Simulation summary

According to HSE06 (partly with r2SCAN force constants) + T-matrix and Boltzmann transport, a Mg substitutional on Zr (MgZr) in monoclinic ZrO2 (q = -2, defect density 1×10²⁰ cm⁻³, without phonon-carrier scattering, orientational average) (remark: the same calculation in r2SCAN missed its lab check on dopants that give free carriers; the defect's scattering is probably a little low; the host's anharmonic force constants fit less well than usual) has a lattice thermal conductivity at 200 K of 14.2 W/(m K), a lattice thermal conductivity at 400 K of 7.38 W/(m K) and a lattice thermal conductivity at 600 K of 5.26 W/(m K). At the r2SCAN + T-matrix and Boltzmann transport level, a F substitutional on P (FP) in zincblende BP [F-43m] (defect charge +1, spin moment 1 μB, off-site F configuration, n_def = 1×10²⁰ cm⁻³, scattering by free carriers excluded) (remark: this method missed its lab check on dopants that give free carriers; leaves out scattering by the defect's spin or reorientation) shows a lattice thermal conductivity at 200 K of 203 W/(m K), a lattice thermal conductivity at 400 K of 103 W/(m K) and a lattice thermal conductivity at 600 K of 76.4 W/(m K). According to HSE06 (partly with r2SCAN force constants) + T-matrix and Boltzmann transport, a Na substitutional on In (NaIn) in bixbyite In2O3 [Ia-3] (1 × 10²⁰ cm⁻³ neutral defects on C2 indium sites) (remark: the same calculation in r2SCAN missed its lab check) has a lattice thermal conductivity at 200 K of 16.4 W/(m K), a lattice thermal conductivity at 400 K of 8.11 W/(m K) and a lattice thermal conductivity at 600 K of 5.68 W/(m K). At the r2SCAN + T-matrix and Boltzmann transport level, Li on Ga's site in wurtzite GaN [P63mc] (charge -2, no free-carrier scattering, 1e20 defects/cm³, averaged over directions) (remark: this method missed its lab check on dopants that give free carriers; the defect's scattering is probably a little low) shows a lattice thermal conductivity at 200 K of 198 W/(m K), a lattice thermal conductivity at 400 K of 101 W/(m K) and a lattice thermal conductivity at 600 K of 70.6 W/(m K). According to PBEsol (partly with r2SCAN force constants) + T-matrix and Boltzmann transport, an Ag substitutional on C (AgC) in 4H-SiC (4H phase, 1×10²⁰ cm⁻³ defects on C h sites, charge state +3, without free-carrier scattering, orientationally averaged) (remark: the same calculation in r2SCAN missed its lab check on dopants that give free carriers; the defect's scattering is probably a little low; from a small supercell, whose images affect the defect strongly) has a lattice thermal conductivity at 200 K of 178 W/(m K), a lattice thermal conductivity at 400 K of 117 W/(m K) and a lattice thermal conductivity at 600 K of 86.7 W/(m K). According to r2SCAN + Boltzmann transport (3- and 4-phonon and isotope scattering), bromellite (BeO) (mean over all directions) (remark: not checked against measurements) has a lattice thermal conductivity at 200 K of 707 W/(m K), a lattice thermal conductivity at 300 K of 354 W/(m K), a lattice thermal conductivity at 400 K of 232 W/(m K) and a lattice thermal conductivity at 600 K of 133 W/(m K). Experimentally, it has a thermal conductivity of 220 W/(m K). According to PBEsol (partly with r2SCAN force constants) + T-matrix and Boltzmann transport, interstitial W in wurtzite AlN [P63mc] (neutral, 1e20 defects/cm³, averaged over directions) (remark: the same calculation in r2SCAN missed its lab check; from a small supercell, whose images affect the defect strongly) has a lattice thermal conductivity at 200 K of 93.4 W/(m K), a lattice thermal conductivity at 400 K of 64.1 W/(m K) and a lattice thermal conductivity at 600 K of 50.7 W/(m K). According to HSE06 (partly with r2SCAN force constants) + T-matrix and Boltzmann transport, a Li substitutional (LiSi) in diamond cubic Si (defect density 1e20 cm-3, -1 charge state, 2 unpaired spins, electron-phonon scattering not included) (remark: the same calculation in r2SCAN missed its lab check on dopants that give free carriers; leaves out scattering by the defect's spin or reorientation; rough, as its electronic state depends on the k-points; rough, as an atom is too loosely held to be harmonic) has a lattice thermal conductivity at 200 K of 47.0 W/(m K), a lattice thermal conductivity at 400 K of 35.3 W/(m K) and a lattice thermal conductivity at 600 K of 28.1 W/(m K). At the r2SCAN + T-matrix and Boltzmann transport level, an Au substitutional on Si (AuSi) in zincblende Ge0.5Si0.5 [F-43m] (ordered approximant, net defect charge -1 e, 1×10²⁶ defects/m³, e-ph scattering omitted) (remark: this method missed its lab check on dopants that give free carriers; rough, as its electronic state depends on the k-points; the real, disordered material conducts heat much less well; sensitive to a small gap between the defect's levels) shows a lattice thermal conductivity at 200 K of 34.4 W/(m K), a lattice thermal conductivity at 400 K of 22.4 W/(m K) and a lattice thermal conductivity at 600 K of 17.7 W/(m K). According to r2SCAN + T-matrix and Boltzmann transport, a Cu substitutional on Al (CuAl) in alpha-Al2O3 [R-3c] (1E20 defects/cm3 of charge -2, Cu relaxes away from the ideal site, no phonon scattering by carriers, direction-averaged) (remark: this method missed its lab check on dopants that give free carriers; the defect's scattering is probably a little low; may not be converged in the phonon mesh) has a lattice thermal conductivity at 200 K of 45.5 W/(m K), a lattice thermal conductivity at 400 K of 21.3 W/(m K) and a lattice thermal conductivity at 600 K of 14.7 W/(m K). According to PBEsol (partly with r2SCAN force constants) + Boltzmann transport (3- and 4-phonon and isotope scattering), wurtzite ZnO (mean over all directions) (remark: not checked against measurements) has a lattice thermal conductivity at 200 K of 80.1 W/(m K), a lattice thermal conductivity at 300 K of 46.4 W/(m K), a lattice thermal conductivity at 400 K of 31.9 W/(m K) and a lattice thermal conductivity at 600 K of 18.7 W/(m K). As measured, it has a thermal conductivity of 54 W/(m K) (hexagonal, 300 K, mean over crystal axes). According to HSE06 (partly with r2SCAN force constants) + T-matrix and Boltzmann transport, Mn on Mg's site in MgO [Fm-3m] (neutral, 5 unpaired electrons, 1e20 defects/cm³) (remark: the same calculation in r2SCAN missed its lab check; leaves out scattering by the defect's spin or reorientation) has a lattice thermal conductivity at 200 K of 71.0 W/(m K), a lattice thermal conductivity at 400 K of 34.8 W/(m K) and a lattice thermal conductivity at 600 K of 22.3 W/(m K). According to HSE06 (partly with r2SCAN force constants) + T-matrix and Boltzmann transport, P on In's site in ZnInGaO4 [R3m] (ordered model, charge +2, no free-carrier scattering, 1e20 defects/cm³, averaged over directions) (remark: the same calculation in r2SCAN missed its lab check on dopants that give free carriers; the defect's scattering is probably a little low; the real, disordered material conducts heat much less well) has a lattice thermal conductivity at 200 K of 31.5 W/(m K), a lattice thermal conductivity at 400 K of 14.8 W/(m K) and a lattice thermal conductivity at 600 K of 9.76 W/(m K). At the PBEsol (partly with r2SCAN force constants) + T-matrix and Boltzmann transport level, a C substitutional on O (CO) in corundum-type Ga2O3 (charge state +4, off-site C (interstitial–vacancy-like), free-carrier scattering neglected, defect concentration 1×10²⁰ cm⁻³, directionally averaged) (remark: the same calculation in r2SCAN missed its lab check on dopants that give free carriers; the defect's scattering is probably a little low) shows a lattice thermal conductivity at 200 K of 12.5 W/(m K), a lattice thermal conductivity at 400 K of 7.32 W/(m K) and a lattice thermal conductivity at 600 K of 5.40 W/(m K). At the HSE06 (partly with r2SCAN force constants) + T-matrix and Boltzmann transport level, a Na substitutional (NaC) in C [Fd-3m] (neutral defect with 3 unpaired electrons, concentration 1 × 10²⁰ cm⁻³) (remark: the same calculation in r2SCAN missed its lab check; leaves out scattering by the defect's spin or reorientation; from a small supercell, whose images affect the defect strongly; rough, as an atom is too loosely held to be harmonic) shows a lattice thermal conductivity at 200 K of 678 W/(m K), a lattice thermal conductivity at 400 K of 544 W/(m K) and a lattice thermal conductivity at 600 K of 467 W/(m K). According to HSE06 (partly with r2SCAN force constants) + T-matrix and Boltzmann transport, Ca on Hf's site in monoclinic HfO2 [P21/c] (charge -2, no free-carrier scattering, 1e20 defects/cm³, averaged over directions) (remark: the same calculation in r2SCAN missed its lab check on dopants that give free carriers; the defect's scattering is probably a little low; the host's anharmonic force constants fit less well than usual) has a lattice thermal conductivity at 200 K of 17.7 W/(m K), a lattice thermal conductivity at 400 K of 8.72 W/(m K) and a lattice thermal conductivity at 600 K of 6.00 W/(m K).